Simulation summary

TiNiSi4 (R-3m) | PBE (remark: doubtful: it includes the strain energy of another functional's geometry) | E_form -0.35 eV per atom
VNbC2 (P-6m2) | PBE | E_form -0.47 eV per atom